{"formula": "reaction in which H3Si–OSiF eliminates SiO", "xc": "ωB97M-V (Psi4, basis: jun-cc-pV(Q+d)Z)", "E_act [eV]": 1.795}
{"formula": "reaction in which (H3C)3Si–OCF eliminates CO", "xc": "MP2 (Psi4)", "E_act [eV]": 0.638, "ΔE_rxn [eV]": -2.376}
{"formula": "COF2 leaving (H3C)3Si-OCF3", "xc": "CCSD(T) (PySCF, basis: def2-TZVPD, threshold: 0.0001)", "E_act [eV]": 1.611}
{"formula": "reaction in which (H3SiO)3Si–OCF eliminates CO", "xc": "CCSD(T) at the basis limit", "E_act [eV]": 0.619, "ΔE_rxn [eV]": -2.424}
{"formula": "reaction in which F3Si–CH2CH2F eliminates C2H4", "xc": "CCSD(T) (PySCF, basis: def2-TZVPD)", "E_act [eV]": 1.263}
{"formula": "CO leaving F(H3SiO)2Si-OCF", "xc": "CCSD(T) at the basis limit", "E_act [eV]": 0.532, "ΔE_rxn [eV]": -2.454}